Simulation summary

PBEsol run on silver gold oxide (Ag₅Au₃O₈) (space group #2) (remark: doubtful: it relaxed to a cell whose proportions differ from the given one's by over 8%) finished: electronic density of states near the Fermi level (within about 0.4 eV) = 0.333 states/eV per atom, ΔE_mix vs. C2/c AuO and C2/c AgO = -12.13 meV atom⁻¹
r2SCAN run on NbWGeSi3 (space group P4mm), neutral Si-on-Nb antisite, 24-atom cell finished: electronic density of states near the Fermi level (within about 0.4 eV) = 0.291 states/eV per atom
r2SCAN run on ZrFe₂Al intermetallic (space group #71) (remark: doubtful: the cells may be in different spin or electronic states, so their differences needn't come from the stated change) finished: electronic density of states near the Fermi level (within about 0.4 eV) = 0.978 states/eV per atom, degree of spin polarisation around E_F = -48.78 %, maximum site-projected spin moment = 2.736 μB
SOGGA11 run on famatinite-type Cu₃AsSe₄, Se-site I, on 1 of 16 sublattice sites finished: electronic density of states near the Fermi level (within about 0.4 eV) = 0.449 states/eV per atom
HSE06+D3(BJ) run on tantalum selenide (TaSe₂) (space group #8), Se-site I (site 1 of 2), on 1 of 24 sublattice sites (remark: doubtful: the cell isn't fully relaxed) finished: electronic density of states near the Fermi level (within about 0.4 eV) = 0.371 states/eV per atom
HSEsol run on ScFe₂Al₄ intermetallic (space group #139), Al-site Ge, on 1 of 16 sublattice sites finished: electronic density of states near the Fermi level (within about 0.4 eV) = 0.367 states/eV per atom, degree of spin polarisation around E_F = -17.09 %, M_tot per cell = 18.8 μB, maximum site-projected spin moment = 2.791 μB
HSE06 run on RuCo₂Ni₂Al₅ intermetallic (space group #8), Co-site Rh (14-fold site), on 1 of 6 sublattice sites finished: electronic density of states near the Fermi level (within about 0.4 eV) = 0.177 states/eV per atom, degree of spin polarisation around E_F = 3.47 %, M_tot per cell = 6.909 μB, maximum site-projected spin moment = 1.558 μB
r2SCAN+D3(BJ) run on W₃TaS₂Se₆ (space group #156), neutral Se vacancy (site 2 of 6), 36-atom supercell (remark: doubtful: the average over energy may be far from the value at the Fermi level itself, and can even change the other way) finished: electronic density of states near the Fermi level (within about 0.4 eV) = 0.211 states/eV per atom
PBEsol run on La₃Ag₂Al₇ intermetallic (space group #166), neutral Al vacancy (6-fold site), 48-atom supercell finished: electronic density of states near the Fermi level (within about 0.4 eV) = 0.477 states/eV per atom
OFR2 run on silver copper iodide (AgCu₂I₄) (space group #5) finished: electronic density of states near the Fermi level (within about 0.4 eV) = 0.808 states/eV per atom
HSE06 run on Sc3CoAl3Sn2 (space group P31m), neutral Al vacancy, 27-atom cell finished: electronic density of states near the Fermi level (within about 0.4 eV) = 0.285 states/eV per atom
HSE06 run on Mg₅Sc₃ intermetallic (space group #65), neutral Mg vacancy (site 3 of 3), 32-atom supercell finished: electronic density of states near the Fermi level (within about 0.4 eV) = 0.690 states/eV per atom
r2SCAN run on V₆RhCu intermetallic (space group #200), Rh-site Fe, on 1 of 4 sublattice sites finished: electronic density of states near the Fermi level (within about 0.4 eV) = 0.968 states/eV per atom
HSE12s run on lanthanum iridium oxide (La₅Ir₂O₁₂) (space group #12) (remark: doubtful: a missing or small moment may come from starting with too little spin, or none) finished: electronic density of states near the Fermi level (within about 0.4 eV) = 0.195 states/eV per atom
r2SCAN+rVV10+SOC run on MgRhZn (space group I4mm) finished: electronic density of states near the Fermi level (within about 0.4 eV) = 0.268 states/eV per atom
HSE06 run on AuIn2 (space group Fm-3m), Ni substituting for In, 1 in 16 finished: electronic density of states near the Fermi level (within about 0.4 eV) = 0.344 states/eV per atom